With transition-state theory on r2SCAN+rVV10 with PBEsol's prefactor, we obtain for a homoepitaxial Ru adatom at the A step of Ru(0001) (square microfacet, Ta in every third edge site) (remark: this method missed its lab check on barriers; the program warned about an electronic state; the slab's magnetism may be an artefact; the added element's arrangement is assumed; the prefactor is assumed, and may be tenfold off) a rate per path of descending the step by exchange (25 °C) of 180000 s⁻¹, a rate per path of descending the step by exchange (100 °C) of 5.2e+06 s⁻¹, a rate per path of descending the step by exchange (250 °C) of 2.4e+08 s⁻¹ and a rate per path of descending the step by exchange (400 °C) of 2e+09 s⁻¹.
Calculations on the recoil ejection of O from the surface of bare monoclinic ZrO2(-111) (kick along the outward normal to the O atom, which has 2 O-Zr bonds to the surface and is outermost, 1.33 nm² cell at 0 K) with r²SCAN (remark: not checked against measurements) yield a frozen-atom removal energy (to take neutral O far away with every atom frozen) of 9.42 eV.
With r2SCAN+rVV10, we obtain for Mg-doped wurtzite ZnO with Mg on 16.7% of cation sites (zero stress, single Zn₄₀Mg₈O₄₈ SQS, monodomain state) (remark: this method missed its lab check) a piezoelectric constant d33 of 13.6 pm/V, a piezoelectric constant d31 of -6.6 pm/V, a piezoelectric constant d15 of -12.9 pm/V and a piezoelectric constant d33,f of a clamped film (along c) of 6.54 pm/V.
Calculations on the reaction Mo(CO)6 → Mo(CO)5* + CO* at a full inhibitor layer of ethanethiol (bound by EtSH → C2H5S* + ½ H2; 6.1 per nm²) on clean W(110) (cell footprint 1.48 nm²) with rev-vdW-DF2//r2SCAN+rVV10 (remark: not checked against measurements; the inhibitors move aside, over an unknown barrier) yield a transition-state energy (relative to the separated reactants) of 2.45 eV, an activation barrier (from the adsorbed state) of 2.71 eV, a shift of the transition-state energy by the inhibitor (inhibited less uninhibited surface, each at its best site) of 7.29 eV and a reaction energy (from the separated reactants to the adsorbed products) of 0.29 eV.